First-principles data

Q: What does DFT-PBEsol give for Ta2WPtSi4 (space group Pm) (-0.75% uniaxial strain along [010])?
A: The calculated band gap is 0.00 eV.

Task: estimate the DFT-PBE result for SnGe (space group P3m1) (remark: doubtful).
Answer: density of states within about 0.2 eV of the Fermi level 0.137 states/eV per atom

Q: What does DFT-PBEsol give for vacancy-ordered double perovskite Cs2SnCl6 (space group Fm-3m) (+2% biaxial strain in the (001) plane)?
A: The lowest optical phonon at the zone centre (negative if imaginary) is 43.36 cm⁻¹.

Task: estimate the DFT-PBEsol result for Au6GaSb (space group Pmm2).
Answer: volume 18.0 Å³/atom

Q: What does MACE-MPA-0 (machine-learned potential) give for Pt5ZnSi (space group P4/mmm)?
A: The elastic constant C44 is 64.16 GPa, the Poisson's ratio (Hill average) is 0.348, the longitudinal speed of sound in a polycrystal is 4.137 km/s, the transverse speed of sound in a polycrystal is 1.997 km/s and the elastic Debye temperature is 268.6 K.

Q: What does DFT-PBEsol give for LuYAl2O6 (space group P4/mmm) (at 1.5 GPa)?
A: The mean electron effective mass is 0.44 m_e.

Q: What does DFT-PBEsol give for MgZnSe2 (space group P3m1) (ε_biax = -0.8% in the (0001) plane)?
A: The lattice constant a is 4.053 Å, the lattice constant c is 6.752 Å, the density is 4.281 g/cm³, the mean distance to the nearest neighbour is 2.468 Å, the shortest distance from Mg to its first shell of neighbours is 2.521 Å and the longest distance from Mg to its first shell of neighbours is 2.581 Å.

Task: estimate the DFT-PBE result for FeCoSn2 (space group P2/m).
Answer: formation energy -0.03 eV/atom

Task: estimate the DFT-PBEsol result for LiInO2 (space group P41212).
Answer: elastic constant C13 53.54 GPa, elastic constant C33 107.8 GPa, elastic constant C44 23.65 GPa, Poisson's ratio (Hill average) 0.353, longitudinal speed of sound in a polycrystal 4.506 km/s and transverse speed of sound in a polycrystal 2.149 km/s

Task: estimate the r2SCAN+D3(BJ)-ATM result for Ca2H3AsO6 (space group P-62m).
Answer: volume 10.7 Å³/atom

Task: estimate the PET-OMat-S (machine-learned potential) result for In7AlP8 (space group P-42m).
Answer: formation energy -0.28 eV/atom

Task: estimate the DFT-PBEsol result for MnFeNi2 (space group Pmmm) (remark: doubtful: it includes the strain energy of another functional's geometry).
Answer: formation energy 0.06 eV/atom

Q: What does DFT-r2SCAN give for SnSb2Te4 (space group I-4m2)?
A: The formation energy is -0.07 eV/atom.
Experiment gives SnSb2Te4 (R-3m) a formation enthalpy of -140.4 kJ/mol (298 K, EMF).

Q: What does PBE+D3(BJ) give for SrPbAsBr (space group Pmm2)?
A: The volume is 42.3 Å³/atom.

Task: estimate the vdW-DF-cx result for Li4AgF5 (space group I4/mmm).
Answer: mean electron effective mass 0.88 m_e

Q: What does DFT-PBEsol give for TaNbN2 (space group Pmm2)?
A: The volume is 10.6 Å³/atom.